[r2SCAN with HSE06 band edges] rhombohedral ZnInGaO₄ [R3m], arsenic interstitial defect, atoms exchanged with reservoirs of the pure elements (remark: a lower state may be missing; an unsure finite-size correction; not checked against measurements): formation energy (E_F = E_g/2) = 1.73 eV, thermodynamically stable charge state at E_F = E_VBM + E_g/2 = 3 e
[rev-vdW-DF2] reaction MoH2Cp2* → MoH2(Cp)* + (Cp)* on Mo(110) precovered with 11.4 O per nm², 1.75 nm² of surface per periodic cell (remark: the layer has a lower arrangement that the search missed; the barrier may be far too high, as the path may not begin at the reactant's lowest pose): r(Mo···C) of the scissile bond in the transition structure = 3.12 Å, magnitude of the imaginary frequency at the transition state in the rigid-slab approximation = 129 cm-1, net charge on the adsorbate at the saddle point (Bader partitioning) = -0.33 e, ΔE_ZPE‡ for the forward reaction = -0.01 eV
[harmonic transition-state theory on optB88-vdW//rev-vdW-DF2] Ir(C₂H₅)Cl₂* + H* → IrCl₂* + C₂H₆* step on the (111) surface of Ir (remark: the same calculation in rev-vdW-DF2 missed its lab check on barriers; a bond is so stretched that an adsorbate may be little more than its pieces): log10 of the reverse rate coefficient in s⁻¹ per surface site at 300 °C, for unit coverages of the reacting species = 4.1
[r2SCAN+rVV10] antipolar orthorhombic Hf₀.₅Zr₀.₅O₂ (Pbca) with 6.25 cat.% Y, 3.12 cat.% Ge and charge-compensating oxygen vacancies (1.56% of O sites), σ = 0, single SQS configuration, Zr₁₅Hf₁₄Y₂GeO₆₃ (remark: not checked against measurements): minimum pseudocubic lattice parameter = 5.035 Å, intermediate pseudocubic lattice parameter = 5.066 Å, long-axis lattice parameter of the pseudocubic cell = 5.245 Å
[ωB97M-V//ωB97X-D3(BJ)] gaseous NiCl(NHMe2), name: chloro(dimethylamine)nickel (remark: not checked against measurements): adiabatic ionization potential = 7.61 eV
[r2SCAN+rVV10] capacitor at V = 0 (film: wurtzite Al₀.₆₇Sc₀.₃₃N (0001), both electrodes: TiN (111) with Ti termination), t = 16 cation layers, ordered zigzag chains of minority cations, TiN (B1) strained to film, monodomain, abrupt interfaces, layers numbered along +P (remark: not checked against measurements; the electrode is strained by up to 5.6%): average Bader charge of the cations in cation plane 7 = 2.23 e, average Bader charge of the cations in cation plane 8 = 2.23 e, average Bader charge of the cations in cation plane 9 = 2.23 e, average Bader charge of the cations in cation plane 10 = 2.23 e, average Bader charge of the cations in cation plane 11 = 2.23 e, average Bader charge of the cations in cation plane 12 = 2.23 e
[ωB97M-V without VV10//ωB97X-D3(BJ)] gaseous LaCl3(OH2), name: aquatrichlorolanthanum (remark: not checked against measurements): isotropic static electronic polarizability = 14.2 Å³
[HSE06-D3(BJ)//r2SCAN+rVV10] amorphous Al2O3 with 7.2 OH per nm², reaction O-H* + Si2H6 → O-SiH3* + SiH4, 1.11 nm² cell (remark: not checked against measurements; one patch of a glass that a learned potential made; other bonds change too; the slab has a lower form): reaction energy to the adsorbed products, relative to the separated reactants = -1.67 eV, reaction energy from the separated reactants to the separated products = -1.32 eV, desorption energy of the gaseous by-product = 0.35 eV
[transition-state theory with Eckart tunneling on r2SCAN-D4//ωB97X-D3(BJ)] gas-phase oxidative addition Rh(C2H4)Cp + NH3 → RhH(C2H4)(NH2)Cp (remark: the same calculation in ωB97M-V missed its lab check on rates; may be far slower at low pressure): log10 k at 100 °C (high-pressure limit, k in cm³ molecule⁻¹ s⁻¹) = -14.4, log10 k at 200 °C (high-pressure limit, k in cm³ molecule⁻¹ s⁻¹) = -14.2, log10 k at 300 °C (high-pressure limit, k in cm³ molecule⁻¹ s⁻¹) = -14.1, log10 k at 400 °C (high-pressure limit, k in cm³ molecule⁻¹ s⁻¹) = -13.9
[r2SCAN on r2SCAN+rVV10 geometries] hydroxylated monoclinic ZrO2(-111), with 4.5 bridging OH per nm², surface O atom (bonded to 3 Zr, and to Mo of the adsorbate; 1.1 Å below the adsorbate-free surface's top heavy atom) beside the adsorbed product of the step O-H* + MoO2Cl2 → O-MoO2Cl* + HCl, coverage 0.75 per nm² (remark: the product may have lower forms): atoms-in-molecules (AIM) charge on O in the ground state = -1.30 e, Bader charge of O with the core hole (hole charge included) = -0.83 e
[scalar-relativistic ωB97M-V] isolated Cl⁰–Cs⁰ atom pair, lowest state found, referenced to the free atoms (remark: not checked against measurements): interatomic potential at 0.25 Å = 9632.7 eV, interatomic potential at 0.3 Å = 6366.1 eV, interatomic potential at 0.35 Å = 4290.3 eV, interatomic potential at 0.4 Å = 3012.5 eV, interatomic potential at 0.45 Å = 2195.2 eV, interatomic potential at 0.5 Å = 1650.0 eV
[GGA-PBEsol] clean Si(001)-2×1, band of the umbrella of GeH3 bonded to Ge (one mode per cell) at the reacting site after the step GeH4(g) → GeH3* + H* (at neighbouring atoms of two dimers in one row (bare Si and bare Ge)), 2.4 nm² cell (remark: not checked against measurements; the product may have lower forms): absolute IR intensity A per cell (E-field perpendicular to the surface) = 110 km/mol